formula, case, method, remark, segregation energy from a substitutional site in bulk Mo (negative if bound) (most stable site) [eV]
hafnium at the Σ5 (001) twist grain boundary in body-centered cubic molybdenum, 1 solute atom per 0.99 nm², RPBE, the same calculation in r2SCAN missed its lab check, -0.44